Simulation summary

| compound | symmetry | system | method | remark | result |
|---|---|---|---|---|---|
| TaNb6Ru7 | P-1 | Hf substituting for Nb (8-fold site), 1 in 12 | r²SCAN | - | density of states within about 0.4 eV of the Fermi level 0.429 states/eV per atom |
| Li₃AlCu₁₂ | Im3̄m | - | vdW-DF3-opt1 | - | density of states within about 0.4 eV of the Fermi level 0.315 states/eV per atom |
| B2 VRu | - | substitutional tin on the vanadium site, 1 out of 16 | GGA-PBEsol | - | density of states within about 0.4 eV of the Fermi level 1.501 states/eV per atom |
| Nb₅Te | C2/m | substitutional iodine on the tellurium site, 1 out of 4 | GGA-PBEsol | - | density of states within about 0.4 eV of the Fermi level 0.815 states/eV per atom |
| Co2FeSi | Fm-3m | In substituting for Co, 1 in 16 | GGA-PBEsol | - | density of states within about 0.4 eV of the Fermi level 1.063 states/eV per atom; spin polarisation near the Fermi level -65.88 %; net spin moment of the cell 40.27 μB; largest spin moment on one atom 2.708 μB |
| Ti5Nb3N8 | P-1 | - | AM05 | - | density of states within about 0.4 eV of the Fermi level 0.449 states/eV per atom |
| PdNi₇ | Fm3̄m | substitutional cadmium on the palladium site, 1 out of 4 | HSE06 | doubtful: the run may have ended in a false, metastable or unconverged electronic or spin state | density of states within about 0.4 eV of the Fermi level 0.392 states/eV per atom; net spin moment of the cell 26.37 μB; largest spin moment on one atom 1.137 μB |
| Ni7Sn8 | P2/m | - | GGA-PBEsol | - | density of states within about 0.4 eV of the Fermi level 0.418 states/eV per atom |